Simulation summary

When HgGa4Sb4Te [R3m] is calculated with r2SCAN, the lattice thermal conductivity along a at 300 K by the Boltzmann equation in r2SCAN is 4.81 W/(m K), the lattice thermal conductivity along b at 300 K by the Boltzmann equation in r2SCAN is 4.81 W/(m K), the lattice thermal conductivity along c at 300 K by the Boltzmann equation in r2SCAN is 1.30 W/(m K), the free path beyond which half of the heat is carried at 300 K by the Boltzmann equation in r2SCAN is 29.1 nm, the mean lattice thermal conductivity with one isotope of each element at 300 K by the Boltzmann equation in r2SCAN is 3.69 W/(m K) and the share of the heat-carrying phonons' scattering that is by four-phonon collisions at 300 K by the Boltzmann equation in r2SCAN is 22.4 %. When monoclinic SbAsTe$_3$ [C2/m] is calculated with r²SCAN+rVV10, the calculated band gap is 0.26 eV. When trigonal zirconium niobium carbide (ZrNb$_2$C$_3$) [P$\bar{3}$m1] is calculated with r²SCAN, with independent particles, the film's extinction coefficient k at 365 nm is 1.89 and the film's refractive index n at 365 nm is 3.87. We ran r2SCAN on the (100) facet of triclinic AlInCu$_2$SeS$_3$ [P1] and found that its surface energy is 0.50 J/m2. When Cs2KMoBr6 [Fm-3m] is calculated with r²SCAN+U+rVV10, the calculated Kane energy of the transition across the least direct gap is 0.00 eV and the calculated height of the onset of absorption above the band gap is 0.78 eV. When ZrCo3Si2 [C2/m] is calculated with r2SCAN, the formation energy is -0.59 eV/atom. We ran r²SCAN+rVV10 on monoclinic In$_2$Cu$_2$Te$_3$S [C2] and found that its bulk modulus is 57 GPa. When orthorhombic PZT 40/60 [Cmm2] is calculated with r2SCAN, the bulk modulus is 102 GPa. We ran r2SCAN on the (20$\bar{3}$) facet of monoclinic La-Cu compound La$_3$Cu$_2$ [C2/m] and found that its work function is 2.62 eV. We ran r²SCAN+rVV10 on double perovskite AlSr$_2$SbO$_6$ and found that its volume is 11.6 Å³/atom. We ran isotropic Eliashberg theory in PBEsol on α2-trititanium aluminide and found that its superconducting temperature by isotropic Eliashberg theory is 0.0 K. We ran r2SCAN on hexagonal Zr-Cu-Bi compound Zr$_6$CuBi$_2$ [P$\bar{6}$2m] and found that its formation energy is -0.37 eV/atom. We ran HSE06 on Zn2SeS [P-4m2] and found that its calculated least direct gap is 2.68 eV, its density is 4.67 g/cm³ and its energy above competing phases is 11 meV/atom. We ran r²SCAN+U with independent particles and r²SCAN+U's gap, where absorption reaches 1 per μm on monoclinic nickel manganese scandium oxide (NiMnSc$_2$O$_6$) [P2$_1$/c] (gap: own, wavelength: 413, thickness: 200) (remark: by direct transitions alone, 0.19 eV above the indirect gap) and found that its photon energy at which absorption reaches 1 per μm is 2.33 eV. When the (112) surface of LaAu3In4 [P4/mmm] is calculated with PBEsol, the work function is 4.12 eV. When hexagonal Mn3Ge [P63/mmc] is calculated with r2SCAN, the chroma C* is 2, the lightness L* is 76, the redness a* is 1, the yellowness b* is 2, the least plasma energy over polarisations is 2.58 eV and the ratio of the second-greatest to the greatest of the three principal plasma energies is 0.94.